compound	space group	method	result
IrLi2N	#164	r²SCAN	density 7.02 g/cm3; energy above the convex hull of competing phases 2 meV/atom; E_coh per atom 4.11 eV per atom; total DOS at the Fermi energy 0.18 per eV per atom
Li4Cu2SbAs	P-4m2	r²SCAN	theoretical energy band gap 0.5 eV
LiSbSe2	#8	r²SCAN	net spin moment 0.0 μ_B/atom
Sr2NaSbS4	#8	DD-r²SCANH with spin-orbit coupling	theoretical energy band gap 2.5 eV